Calculated properties

Crystal  Space group  Case  Theory  Remark  ΔE vs. FM start [meV per Mn atom]
cubic perovskite potassium manganese trifluoride  Pm-3m, cubic  ferromagnetic (001) planes stacked antiferromagnetically  rev-vdW-DF2+U  doubtful: it includes the strain energy of another functional's geometry  -3.90
half-Heusler MnPdSb  -  ferromagnetic (001) planes stacked antiferromagnetically  AM05  doubtful: it includes the strain energy of another functional's geometry  129.7
ClMnO₃Sr₂  P4/nmm, tetragonal  spin-unpolarized  DFT (LDA)  doubtful: it includes the strain energy of another functional's geometry  727.5
MnSnSe3  R3  no spin  DFT (r2SCAN)  doubtful: it includes the strain energy of another functional's geometry  1662